DFT results

Crystal  Case  Functional  Remark  Bader charge on Hf in the ground state [e]  Final-state Bader charge of Hf, including the core-hole charge [e]  Full span of initial-state Hf 4f7/2 XPS shifts within the set of like atoms (highest − lowest) [eV]
bare monoclinic-phase HfO2 (-111) substrate  surface Hf atom (bonded to 6 O, and to Cl of the adsorbate; 1.3 Å below the adsorbate-free surface's top heavy atom; one of 3 alike) beside reacted SiMe2Cl2 (split into C2H6ClSi (on Hf and O) and Cl (on Hf)), adsorbate coverage of 0.76 per nm²  r2SCAN on r2SCAN+rVV10 geometries  other products may be lower  2.62  2.74  0.43